Crystal, Symmetry, Case, Theory, Remark, Result
NbHfSr2O6, P21/c, -, RPBE, doubtful: it includes the strain energy of another functional's geometry, heat of formation -2.83 eV atom⁻¹
GaInS2, P-3m1, "two-dimensional (2D) nanosheet, 2-layer-thick film", PBE+D3(BJ), -, harmonic mean of the directional hole effective masses 4.442 m_e
AlSc2N3, C2/c, "(010) surface, 9.3-Å-thick slab", PBEsol, -, EA 3.31 eV
Al2FeF9, P-3m1, -, SevenNet-0 (machine-learned potential), -, B0 101 GPa
NbTaAsP, Imm2, "(100) surface, 10.1-Å-thick slab", PBE, -, E_surf 2.37 J m-2
Bi2MnSe2Te2, -, two-dimensional (2D) nanosheet, PBE, -, largest local magnetic moment (spin contribution) 4.193 μ_B
rocksalt TiN, -, "(001) surface, 14.9-Å-thick slab", rev-vdW-DF2, -, N(E) within ~0.2 eV of EF 0.478 states/eV per atom
Ta2O5, Cmmm, "(010) surface, 6.6 Å film", PBE, -, nearest-neighbor distance averaged over all atoms 1.939 Å; slab thickness between the outermost nuclei 4.551 Å; minimum atomic pair distance r_min 1.892 Å
SnGe2SSe2, P3m1, "(11-20) surface, 5.9-Å-thick slab", r²SCAN+rVV10, -, EA 4.11 eV
InBi, F-43m, -, r2SCAN, -, lattice constant a 6.758 Å
beta-InSe, P63/mmc, -, PET-OMAD-S+D3(BJ) (machine-learned potential), -, cell volume per atom 27.5 Å3/atom
Bi2OS2, P4/nmm, "two-dimensional (2D) nanosheet, 2-layer-thick film", r²SCAN+D3(BJ), -, IP 5.14 eV